Calculated properties

| compound | symmetry | case | functional | remark | result |
|---|---|---|---|---|---|
| HI/Cu(111) | - | - | rev-vdW-DF2 | this method missed its lab check | E_ad (negative = bound) -0.33 eV |
| bare Mo(110) versus amorphous Ta2O5 with 4.7 OH per nm² | - | initial uptake of MoO2Br2 with no inhibitor, precursor at 10 Pa | transition-state theory on r²SCAN+rVV10 (no better than guessing on published processes) | this method missed its lab check on sticking probabilities; first steps on ideal surfaces, not a film's selectivity; one patch of a glass that a learned potential made; the slab has a lower form; this approach missed its lab check on selectivity; uptake on Mo(110) may be too high | log10 of the Mo(110)/Ta2O5 uptake rate ratio at 250 °C 0.0; log10 of the Mo(110)/Ta2O5 uptake rate ratio at 400 °C 0.0; log10 of the Mo(110)/Ta2O5 uptake rate ratio at 550 °C 0.1 |
| loss of one H atom from adsorbed RuO(C2H5)F3 to the Ru(0001) surface, leaving RuO(C2H4)F3* and H* | - | - | rev-vdW-DF2 | this method puts whole depositions too far uphill | reaction energy with each species adsorbed separately -0.19 eV |
| w-AlN | - | (0001)-oriented film, +1% biaxial strain | DFT-r2SCAN | not checked against measurements | unit-cell edge length a 3.138 Å; lattice constant c 4.951 Å |
| amorphous oxide with a metal composition of In:Ga:Zn = 10:1:1 | - | In atom (neighbours O at 1.98, 2.05, 2.08 and 2.10 Å; nearest metal Ga at 3.17 Å; 3.45 Å from the defect) at interstitial H (charge +1; as a hydroxyl; nearest metals In at 2.6 Å, In at 2.6 Å, Ga at 2.7 Å, In at 3.1 Å and Zn at 3.2 Å) | DFT-r2SCAN | not checked against measurements; a learned potential made the glass; without the cell's charged background, about 0.2 eV higher per unit of positive charge; with the core hole its sign may differ | initial-state In 1s binding energy relative to the average for indium in the defect-free film 0.19 eV; ΔE_B(In 1s, initial state) with respect to the same site in the defect-free cell 0.41 eV |
| reaction Cu(hfac)2* → Cu(hfac)* + hfac* on Al-terminated θ-CuAl2(001) precovered with 2.7 C2H5 per nm² | - | 1.83 nm² cell, hfac: hexafluoroacetylacetonate | harmonic transition-state theory on r²SCAN+rVV10//rev-vdW-DF2 | the same calculation in rev-vdW-DF2 missed its lab check on clean surfaces' barriers; the surface itself rearranges; DFT didn't follow the whole path; may be too fast, as any rise to the separated fragments isn't counted | base-10 logarithm of the reaction probability per incident gas molecule at 300 °C, if not blocked by the layer 0.0 |
| α-cristobalite SiO2(101) at a coverage of 4.9 NH2 nm⁻² | - | band of the symmetric N-H stretch of weakly hydrogen-bonded NH2 bonded to Si (one mode per cell) at the reacting site before the step N-H* + SiMe3(NMe2) → N-SiMe3* + HNMe2, 1.6 nm² surface cell | r²SCAN+rVV10 | such values missed their lab check in r2SCAN+rVV10; one of several forms of this termination | harmonic wavenumber 3460 cm-1; harmonic wavenumber ν̃ of the deuterated analogue (D instead of H) 2509 cm-1 |
| Ge-substituted Pca2₁ ZrO2, 6.25% of cation sites | - | (111) thin film under -1% epitaxial strain, equal biaxial, one Zr30Ge2O64 SQS supercell, single-domain, Cartesian 1 along the longest lattice vector of the polar cell, 3 along +P with fluorite as the zero of polarization | DFT-r2SCAN | not checked against measurements | piezoelectric modulus e33 -2.01 C/m2; piezoelectric modulus e31 -2.29 C/m2; piezoelectric modulus e32 -2.26 C/m2; piezoelectric modulus e15 -0.39 C/m2; piezoelectric modulus e24 1.01 C/m2 |
| Ni at the Σ11 (113)[1-10] symmetric tilt grain boundary in fcc Rh | - | 1.19 solute atoms per nm² | RPBE | the same calculation in r2SCAN missed its lab check | impurity segregation energy at its preferred segregation site, relative to its preferred site in bulk rhodium (negative if bound) -0.08 eV |
| the gas-phase dissociation InCl(AsH3)⁺ → In(AsH3)⁺ + Cl | - | - | ωB97M-V//ωB97X-D3(BJ) | not checked against measurements | 0 K dissociation energy 1.40 eV |
| F_O defect in amorphous In2O3 | - | at the oxygen site with four indium nearest neighbours at 2.12, 2.13, 2.26 and 2.36 Å prior to defect formation | DD-PBE0 | a learned potential made the glass; not checked against measurements; one site in one model | (+/-) charge transition level below the CBM -1.57 eV |
| amorphous InGaZnO4 of low density (4.75 g/cm³) | - | O atom (bonded to 1 In, 1 Ga and 1 Zn at 1.86 to 2.13 Å), defect-free, quenched sample 5 | HSE06 on r²SCAN geometries | such values missed their lab check; a learned potential made the glass | C_Q (e²qQ/h) of ¹⁷O 5.38 MHz |
| freestanding HfO2 membrane with (101) faces and 8 cation layers, derived from the polar oIII polymorph (Pca2_1) | - | polar axis: c, biaxial strain: -3%, adsorbates: none, face labels: by as-cut polarization | r²SCAN+rVV10 | not checked against measurements; the film left that phase as it relaxed, and what it became depends on the search; the k-mesh can miss a band edge | ionization energy at the positive polar face 5.85 eV; ionisation energy at the polarisation's negative face 5.85 eV; depth of the conduction band minimum below the vacuum level of the positive polar face 2.18 eV; E_vac − E_CBM at the negative polar face 2.18 eV; theoretical E_g (counting any surface states) 3.67 eV |
| tungsten | Im-3m, no. 229 | Sc solute substituting for W at the edge dislocation with Burgers vector 1/2⟨111⟩, slip vector 1/2⟨111⟩ on (110), line sense along ⟨112⟩, one defect per 7.7 Å of dislocation length | DFT-PBEsol | the same calculation in r2SCAN missed its lab check | binding energy to the dislocation (positive = attractive) 1.00 eV |
| TiN(100) (clean surface) | - | C atom (bonded to 3 H and C) of intact adsorbed butanal, θ = 0.86 nm⁻² | r²SCAN ΔSCF on r²SCAN+rVV10 geometries | not checked against measurements | initial-state part of the C 1s shift (relative to C bonded to 3 H and C in gaseous butanal, after adding the adsorbate-free surface's work function) -0.54 eV |
| SiMe3F adsorbed on Si0.5Ge0.5(100)-(2×1), with one H on each dimer atom | - | molecularly adsorbed at 0.82 per nm² | r²SCAN+rVV10 | one random arrangement of the alloy | shortest non-bonded adsorbate H to surface H distance 2.29 Å |